Simulation summary

1. ZnBe₄Pt₅ (P4/mmm, No. 123): DFT (r2SCAN) ħω_p 6.68 eV, RMS Fermi velocity 11.6 ×10⁵ m/s, bulk resistivity × electron mean free path 13.9 ×10⁻¹⁶ Ω m², lowest Drude plasma frequency 6.34 eV, maximum Drude plasma frequency 7.31 eV, ρλ product along the best axis 10.9 ×10⁻¹⁶ Ω m²